CaBi2Pb (P4/mmm), +1% uniaxial strain along [100] by DFT-LDA → cell volume per atom 29 Å³/atom
Sr3NbRu2O9 (Cmmm), +2% (001) biaxial strain, out-of-plane dimension fixed by GGA-PBE → magnetic moment 0.2 Bohr magnetons per atom
In3NSb2 (P3m1) by GGA-PBEsol → cell volume per atom 28 Å³/atom
PbFCl-type SrFCl by PET-OMat-S (machine-learned potential) (remark: without LO-TO splitting) → highest-frequency Γ mode without LO–TO splitting 296 cm⁻¹
Co2NiIn (I4/mmm), biaxially strained by +2.4% in the (001) plane by GGA-PBE → density of states N(E) averaged over approximately EF ± 0.2 eV 1.320 states/eV per atom, Fermi velocity averaged over the Fermi surface 2.188 10⁵ m/s, spin polarisation in the vicinity of the Fermi level -73.53 %, largest single-site spin moment (m_max) 1.379 μB, energy relative to the unstrained structure 7.038 meV per atom, mean in-plane stress σ∥ (positive = tensile) 3.315 GPa
CsCl-type MgRh (Pm-3m) by vdW-DF-C09 → E_form -0.4 eV/atom
BaH2 (P42/mnm) by PBE0@PBE → theoretical Eg (direct) 3.600 eV
Cu3Au-type Ag3Au by AM05 → elastic modulus C44 59.08 GPa, isotropic Poisson ratio (VRH) 0.363, isotropic aggregate VP 3.650 km s⁻¹, transverse wave speed cT in a polycrystalline solid 1.690 km s⁻¹, θD from elastic constants 220.7 K